Computed values

PBEsol (partly with r²SCAN force constants) + T-matrix and Boltzmann transport run on 4H-SiC, Si-site Re (ReSi), 4H phase, h site of the Si sublattice, +1 charge state, spin moment 2 μ_B, excluding scattering by free carriers, isotropic average (remark: the same calculation in r2SCAN missed its lab check on dopants that give free carriers; the defect's scattering is probably a little low; leaves out scattering by the defect's spin or reorientation; from a small supercell, whose images affect the defect strongly) finished: 300 K lattice thermal conductivity at a defect density of 1E17 cm-3 = 417 W m-1 K-1, 300 K lattice thermal conductivity at a defect density of 1E18 cm-3 = 377 W m-1 K-1, lattice heat conductivity for 1 × 10¹⁹ defects per cubic centimeter at 300 K = 277 W m-1 K-1, phononic thermal conductivity at 300 K with 1 × 10²⁰ defects per cubic centimeter = 127 W m-1 K-1
DFT (r2SCAN) run on amorphous InGaO_x (In/Ga = 1/1), O atom (bonded to 2 In and 1 Ga; 3.08 Å from the defect) at an O vacancy holding one H (charge +1; as H on metal; the missing O was bonded to 3 In and 1 Ga; nearest metals In at 2.0 Å, In at 2.1 Å, Ga at 2.4 Å, In at 2.6 Å and In at 3.8 Å) (remark: not checked against measurements; a learned potential made the glass; without the cell's charged background, about 0.2 eV higher per unit of positive charge; with the core hole its sign may differ) finished: initial-state O 1s core-level shift (CLS) from the mean O binding energy in the defect-free film = 0.16 eV, initial-state O 1s core-level binding energy shift relative to the same atom in the defect-free structure = 0.11 eV
r²SCAN+rVV10//rev-vdW-DF2 run on SiH4* on Ni/Si-terminated NiSi(111) bearing 1.9 pre-adsorbed N,N′-dimethylacetamidinate (Me-amd) ligands per nm², 1.54 nm² cell, Me-amd: N,N'-dimethylacetamidinate (remark: the same calculation in rev-vdW-DF2 missed its lab check on clean surfaces; an adsorbed state may be short-lived; the search may have missed a lower arrangement of the layer; the clean surface's cell may differ in width) finished: change in adsorbate binding energy from the clean surface (positive = weakened, negative = strengthened) = 0.06 eV
optB88-vdW//rev-vdW-DF2 run on CH3CH2CH2CH2* → CH3CH2CH2CH* + H* on Rh(100) (remark: the same calculation in rev-vdW-DF2 missed its lab check) finished: reaction barrier measured from the adsorbed reactant = 0.37 eV
DFT (r2SCAN) run on O interstitial in amorphous In-Zn-O (In:Zn = 1:3), at a site where it rests at charge 0 as a peroxide ion, with O bonded to Zn at 2.01 Å, Zn at 2.09 Å, In at 2.21 Å, and O bonded to Zn at 1.97 Å, In at 2.15 Å, Fermi level at the conduction band minimum, against ½O2 (remark: a learned potential made the glass; not checked against measurements, and a related check on crystals missed; a single hole may be bound too weakly; one site in one model) finished: formation energy at charge -1 = 0.43 eV
DFT (r2SCAN) run on a-In–Ga–Zn–O with cation ratio In:Ga:Zn = 2:3:1, O atom (bonded to 1 Ga and 2 Zn; 2.96 Å from the defect) at an O vacancy (charge 0; the missing O was bonded to 2 In and 1 Ga; nearest metals Ga at 1.5 Å, In at 1.7 Å, In at 2.5 Å, Ga at 2.8 Å and Zn at 3.1 Å) (remark: such values missed their lab check; a learned potential made the glass) finished: ¹⁷O quadrupolar coupling constant C_Q = 5.67 MHz, η (EFG) = 0.51
RPBE at r²SCAN's lattice run on InP, Be–O defect pair (BeIn–OP), charge +2, Cs symmetry, local vibrational mode: the highest of 8 found about its light atoms, shared by the defect's Be and O finished: harmonic wavenumber for a supercell of 64 lattice sites with single-k-point sampling = 1000 cm⁻¹
r²SCAN ΔSCF on r²SCAN+rVV10 geometries run on clean β-Si3N4(10-10) surface, C atom (bonded to 2 C and N) of intact adsorbed aniline, areal coverage of 0.76 per square nanometer (remark: not checked against measurements; at best metastable, as a reacted form is lower; a bond of the surface opens; less sure, as electrons probably drifted into a level that the hole pulls down) finished: ΔE_B(C 1s) relative to C bound to N and 2 C in aniline(g) = 1.63 eV, final-state (screening) part of the C 1s shift (relative to C bonded to N and 2 C in gaseous aniline) = -1.50 eV
G0W0@ωB97X-D3(BJ)//ωB97X-D3(BJ) run on gaseous SiCl3(OPh), name: trichloro(phenoxy)silane finished: E_B of occupied level 19 (numbered from the HOMO, degenerate levels grouped) = 17.3 eV, E_B of occupied level 20 (numbered from the HOMO, degenerate levels grouped) = 18.6 eV
r²SCAN+rVV10//rev-vdW-DF2 run on Co/Si-terminated CoSi2(110) with adsorbed cyclo-CH2CH2CH2CH2CH2 (remark: the same calculation in rev-vdW-DF2 missed its lab check on binding energies) finished: Gibbs adsorption energy within the harmonic approximation at 200 °C and 10 Pa = 0.55 eV, Gibbs adsorption energy within the harmonic approximation at 300 °C and 10 Pa = 0.78 eV, Gibbs adsorption energy within the harmonic approximation at 400 °C and 10 Pa = 1.02 eV
PBEsol + harmonic transition-state theory on rescaled r²SCAN geometries and vibrations run on one boron atom introduced into the amorphous TiSi structure, average over simulation cells, without tunneling correction (remark: not checked against measurements; the chain of hops may not join up in DFT; for H in metallic glasses such barriers are mostly above the measured ones; a learned potential made the glass; may be off by several orders of magnitude) finished: decadic logarithm of the 25 °C diffusion constant in m²/s = -43.3, decadic logarithm of the 100 °C diffusion constant in m²/s = -35.9, decadic logarithm of the 400 °C diffusion constant in m²/s = -22.8
r²SCAN + T-matrix and Boltzmann transport run on MgO, Mg-site Pd (PdMg), q = +2, defect density 1×10²⁰ cm⁻³, without phonon-carrier scattering (remark: this method missed its lab check on dopants that give free carriers; the defect's scattering is probably a little low) finished: ⟨τ_ph-def⁻¹⟩ at 2 THz (IFC perturbation only) = 0.028 ns⁻¹, ⟨τ_ph-def⁻¹⟩ at 3 THz (IFC perturbation only) = 0.16 ns⁻¹, ⟨τ_ph-def⁻¹⟩ at 4 THz (IFC perturbation only) = 0.57 ns⁻¹, ⟨τ_ph-def⁻¹⟩ at 6 THz (IFC perturbation only) = 6.2 ns⁻¹, ⟨τ_ph-def⁻¹⟩ at 8 THz (IFC perturbation only) = 46 ns⁻¹, ⟨τ_ph-def⁻¹⟩ at 12 THz (IFC perturbation only) = 160 ns⁻¹